Calculated properties

Formula; Symmetry; Case; Functional; Remark; Substitution energy [eV]
ZrWC₂; P3; vanadium substitutional on zirconium (6-fold site), 1 in 9; DFT-PBEsol; -; 0.65
Sn₂As₂Se₅; P-3m1; Bi_Se (next to 3 As), 1 in 20; DFT (LDA); doubtful: it includes the strain energy of another functional's geometry; 0.40
Li7TaO6; R3; Na substituting for Li (site 2 of 3), 1 in 14; PET-OMat-S+D3(BJ) (machine-learned potential); -; 1.47
ZrIr₂In; I4/mmm; Sn_In, 1 in 8; DFT (r2SCAN); -; 0.06
CrRh; P4/mmm; Pd_Rh, 1 in 16; hybrid DFT (HSE06); -; 0.48
Sn₂BiTaO₆; R3; Al_Sn (site 2 of 2), 1 in 8; DFT-PBEsol; doubtful: it includes the strain energy of another functional's geometry; -1.35
Ba₄Sn₃O₁₀; I4/mmm; Ta_Sn (site 2 of 2), 1 in 6; GAM; doubtful: it includes the strain energy of another functional's geometry; -2.97
Bi₂Si₃O₉; P6₃/m; Se_O (next to 2 Si), 1 in 18; hybrid DFT (HSE06); doubtful: it includes the strain energy of another functional's geometry; 4.79